Sr2H3Br in P-3m1; the study of doping limits (r2SCAN, against HSE06's band edges); p-type Fermi-level pinning energy above the valence-band maximum: 1.41 eV; n-type doping limit below the conduction band minimum: 0.23 eV; lesser of the p-type doping limit above E<sub>V</sub> and the n-type doping limit below E<sub>C</sub>: 0.23 eV
SrCaSi in Pnma; the study of doping limits (r2SCAN, against HSE06's band edges); p-type Fermi-level pinning energy above the valence-band maximum: -0.26 eV; n-type doping limit below the conduction band minimum: -0.76 eV
Sr<sub>3</sub>(BO<sub>3</sub>)As in P6<sub>3</sub>/mmc, no. 194; the study of doping limits (r2SCAN, against HSE06's band edges); p-type Fermi-level pinning energy above the valence-band maximum: -0.19 eV; n-type doping limit below the conduction band minimum: -0.10 eV
chalcopyrite zinc silicon arsenide; the study of doping limits (r2SCAN+rVV10, against HSE06's band edges); p-type Fermi-level pinning energy above the valence-band maximum: -0.38 eV; n-type doping limit below the conduction band minimum: 0.40 eV